First-principles data

When KPO$_{3}$ (space group P2$_{1}$/c) (gap: HSE06, wavelength: 589, thickness: 500) is calculated with r²SCAN with independent particles and HSE06's gap, at long wavelengths, the zero-frequency IPA refractive index n(0) is 1.53 and the IPA birefringence Δn(0) in the static limit is 0.021. Experimentally, KPO3 (amorphous) has a refractive index of 1.474 (at 546.1 nm).

We ran r²SCAN+rVV10 with independent particles and HSE06's gap, at long wavelengths on Rb$_{2}$TeI$_{2}$Cl$_{4}$ (space group P$\bar{1}$) (gap: HSE06, wavelength: 589, thickness: 500) and found that its zero-frequency IPA refractive index n(0) is 2.17 and its IPA birefringence Δn(0) in the static limit is 0.461.

We ran r²SCAN+rVV10 with independent particles and r²SCAN+rVV10's gap, at long wavelengths on KCu$_{2}$TaS$_{4}$ (space group P2) (gap: own, wavelength: 589, thickness: 500) and found that its zero-frequency IPA refractive index n(0) is 2.38 and its IPA birefringence Δn(0) in the static limit is 0.241.

We ran r²SCAN+rVV10 with independent particles and HSE06's gap, at long wavelengths on IrReAs$_{2}$Te$_{2}$ (space group P2$_{1}$) (gap: HSE06, wavelength: 589, thickness: 500) and found that its zero-frequency IPA refractive index n(0) is 4.37 and its IPA birefringence Δn(0) in the static limit is 0.299.

We ran PBEsol with independent particles and HSE06's gap, at long wavelengths on KAuPo (space group Pmma) (gap: HSE06, wavelength: 589, thickness: 500) and found that its zero-frequency IPA refractive index n(0) is 2.78 and its IPA birefringence Δn(0) in the static limit is 1.035.

When BaSrTh$_{2}$N$_{4}$ (space group P$\bar{6}$m2) (gap: HSE06, wavelength: 589, thickness: 500) is calculated with r²SCAN+rVV10 with independent particles and HSE06's gap, at long wavelengths, the zero-frequency IPA refractive index n(0) is 2.63 and the IPA birefringence Δn(0) in the static limit is 0.043.

We ran r²SCAN with independent particles and r²SCAN's gap, at long wavelengths on HgHfF$_{6}$ (space group I4/m) (gap: own, wavelength: 589, thickness: 500) and found that its zero-frequency IPA refractive index n(0) is 1.51 and its IPA birefringence Δn(0) in the static limit is 0.000.

When LiNbF6 (space group Fm-3m) (gap: own, wavelength: 589, thickness: 500) is calculated with r²SCAN with independent particles and r²SCAN's gap, at long wavelengths, the zero-frequency IPA refractive index n(0) is 1.54 and the IPA birefringence Δn(0) in the static limit is 0.000.